First-principles data

## 4H-SiC (P63mc), interstitial W, 4H polytype, neutral, 1e20 defects/cm³, 300 K, relaxation-time approximation
HSE06 (partly with r2SCAN force constants) + T-matrix and Boltzmann transport results
remark: the same calculation in r2SCAN missed its lab check; from a small supercell, whose images affect the defect strongly
ν at 50% cumulative κL: 2.1 THz
cutoff phonon mean free path for 50% accumulation of κ_lat: 1100 nm